First-principles data

Hf2TaC in C2, monoclinic by DFT (r2SCAN) => volume 16.9 Å³ per atom